Within HSE06 on r²SCAN geometries, a Zn atom (bonded to 4 O; 3.85 Å from the defect) at an O vacancy holding one H (charge -1; as H on metal; the missing O was bonded to 3 In and 1 Zn; nearest metals In at 2.1 Å, Zn at 2.3 Å, In at 2.5 Å, In at 2.8 Å and Ga at 3.0 Å) in InGaZnO4 with an amorphous structure (remark: such values missed their lab check; a learned potential made the glass; it may ionize in a larger cell; metals trap two of the electrons, and in HSE06 such forms are almost never as stable as charge +1; includes a lasting rearrangement of the glass) is found to have a quadrupole coupling C_Q of ⁶⁷Zn of -26.5 MHz.